{"compound": "trigonal La2SiAt2", "space_group": "P-3m1", "method": "r2SCAN with spin–orbit coupling", "r2SCAN gap with the coupling [eV]": 0.24}
{"compound": "hexagonal SrMnGe3", "space_group": "P63/mmc", "method": "r²SCAN", "electrons per atom (filled shells, Mn 3d)": 5.8, "band centre from the Fermi level (filled shells, Mn 3d) [eV]": -2.59, "electrons per atom (filled shells, Ge 4s)": 1.5, "band centre from the Fermi level (filled shells, Ge 4s) [eV]": -8.59, "electrons per atom (filled shells, Ge 4p)": 3.1, "band centre from the Fermi level (filled shells, Ge 4p) [eV]": -2.90}
{"compound": "ScTi4N6", "space_group": "Cmcm", "method": "r²SCAN", "states at the Fermi level per eV per atom of its element (Sc 3d)": 0.067, "states at the Fermi level per eV per atom of its element (Ti 3d)": 0.33, "states at the Fermi level per eV per atom of its element (N 2p)": 0.046}
{"compound": "tetragonal BaRh2GeAs", "space_group": "I4mm", "method": "r²SCAN", "mean Bader charge (Ba) [e]": 1.32, "mean Bader charge (Rh) [e]": -0.39, "mean Bader charge (Ge) [e]": -0.13, "mean Bader charge (As) [e]": -0.40}
{"compound": "Cs4Sc6CCl13", "space_group": "I41/amd", "method": "HSE", "calculated least direct gap [eV]": 0.33}
{"compound": "orthorhombic RbAuNpSe3", "space_group": "Cmcm", "method": "HSE", "calculated least direct gap [eV]": 1.57}
{"compound": "monoclinic Ba2SrNbO6", "space_group": "C2/m", "method": "HSE", "calculated band gap [eV]": 0.32}
{"compound": "monoclinic MnTa4C2S4", "space_group": "P2/m", "method": "r²SCAN", "states at the Fermi level per eV per atom of its element (Mn 3d)": 0.21, "states at the Fermi level per eV per atom of its element (Ta 5d)": 0.48, "states at the Fermi level per eV per atom of its element (C 2p)": 0.055, "states at the Fermi level per eV per atom of its element (S 3p)": 0.11}
{"compound": "C14H20N2NiO8S2", "space_group": "P-1", "method": "r2SCAN+rVV10 shifted to the HSE06 gap", "refractive index at 589 nm (at 3° from b)": 1.57, "refractive index at 589 nm (at 29° from a)": 1.84, "refractive index at 589 nm (at 30° from c)": 2.01}
{"compound": "rhombohedral ThZnPN", "space_group": "R-3m", "method": "r²SCAN", "distance to the next valence band [eV]": 0.00}
{"compound": "orthorhombic Hf7Sb2As2", "space_group": "Imm2", "method": "r²SCAN", "electrons per atom (filled shells, Hf 5d)": 3.2, "band centre from the Fermi level (filled shells, Hf 5d) [eV]": -2.07, "electrons per atom (filled shells, Sb 5s)": 1.4, "band centre from the Fermi level (filled shells, Sb 5s) [eV]": -10.26, "electrons per atom (filled shells, Sb 5p)": 3.6, "band centre from the Fermi level (filled shells, Sb 5p) [eV]": -3.56}
{"compound": "KCu2SnF8", "space_group": "P-1", "method": "r2SCAN+U", "states at the Fermi level [per eV per atom]": 0.38}